{"formula": "amorphous SiO2 with 4.1 OH groups/nm²", "case": "C atom (in a molecule with no bond to the surface; bonded to 3 H and Si; one of 6 alike) of intact adsorbed SiMe3(NHSiMe3), coverage 0.69 per nm²", "xc": "PBEsol ΔSCF on r²SCAN+rVV10 geometries", "remark": "its lab check passed, but had no case like this; one small patch, and a learned potential made the glass; the surface is metastable, as it has a lower form", "C 1s XPS binding energy referred to the vacuum level of the surface before adsorption and calibrated to a single measured peak [eV]": 289.38}